DFT results

Q: What does r²SCAN give for an O atom (bonded to 1 In, 1 Ga and 2 Zn; 3.53 Å from the defect) at an O vacancy (charge 0; the missing O was bonded to 1 Ga and 3 Zn; nearest metals Zn at 1.7 Å, Zn at 1.7 Å, Zn at 1.9 Å, Ga at 2.1 Å and Ga at 3.3 Å) in amorphous 1:3:6 indium-gallium-zinc oxide (remark: such values missed their lab check; a learned potential made the glass)?
A: The quadrupole coupling C_Q of ¹⁷O is 3.46 MHz and the field-gradient asymmetry η is 0.83.